DFT results

a constant relaxation time in r2SCAN with spin-orbit coupling gives ZnSnSb₂ in R3m (temperature: 300) an undoped Seebeck coefficient at 300 K of -13 μV K⁻¹.